{"formula": "dissociative electron attachment to gas-phase SnH(NH2)3 producing SnH(NH2)2⁻ and NH2", "xc": "PBE0-D3(BJ)//ωB97X-D3(BJ)", "remark": "not checked against measurements", "0 K thermochemical limit for the reaction [eV]": 1.25}